Crystal	Space group	Theory	Remark	Magnetic moment [μB/atom]
CuAlSi	P6$_3$/mmc, #194	r2SCAN	-	0.00
HoNiZnSi$_2$	I-4m2, #119	r2SCAN	4f moments left out	0.00